Calculated properties

When the FeCu₈(0 0 1) surface (I4/mmm) (5.3 Å film) is calculated with HSE (remark: not the ground state; doubtful: it includes the strain energy of another functional's geometry), the surface energy per unit area is 1.4 J/m^2. We ran WC on the Cu₂SiSeTe₂(1 1 0) surface (Cmc2₁) (12.1 Å film) (remark: doubtful: it includes the strain energy of another functional's geometry) and found that its surface energy per unit area is 0.3 J/m^2. We ran r²SCAN+rVV10 on the (11-20) surface of Ti2VC (P63/mmc) (5.9 Å film) and found that its surface energy per unit area is 2.5 J/m^2. When the TaW₂Mo(1 1 0) surface (P4mm) (4.5 Å film) is calculated with SG4 (remark: doubtful: it includes the strain energy of another functional's geometry), the surface energy per unit area is 3.4 J/m^2.